the clean rutile GeO2(110) surface after O → 2 Cl exchange at 5.6 O sites per nm² (lateral cell area of 1.07 nm²) was studied in r2SCAN+rVV10 (remark: a rebuilt layer, which a real surface needn't reach; from a provisional projection; sensitive to the slab's thickness), where its ⟨ICOHP⟩ of intact Ge–O back bonds before modification (lifted surface Ge bearing 3 added Cl) equals -5.39 eV and its ⟨ICOHP⟩ of intact Ge–O back bonds after modification (lifted surface Ge carrying 3 added Cl) equals -7.53 eV.
initially bare hexagonal La2O3(0001), after adsorbing 11.6 HBr per nm² (1.20 nm² cell) was studied in r2SCAN+rVV10 (remark: a rebuilt layer, which a real surface needn't reach; from a provisional projection), where its initial-state average ICOHP of the back bonds to O left unbroken, for surface La that gains 2 added Br neighbours equals -3.48 eV and its average La-O back-bond ICOHP after surface modification (unbroken bonds, surface La with 2 added Br) equals -3.73 eV.